Computed values

We ran DFT-PBEsol on ordered P-for-W substitution (1 per 16 W sites) in W (wolfram) (space group Im-3m) (neutral W15P cell of symmetry Pm-3m, in tension along [100], other stresses relaxed) (remark: not checked against measurements; earlier instabilities weren't tested) and found that its ideal tensile strength (first peak of the true stress) is 24.0 GPa, its engineering tensile strain at the peak stress is 12.5 % and its change in the ideal tensile strength from the pure host's is -19.4 %.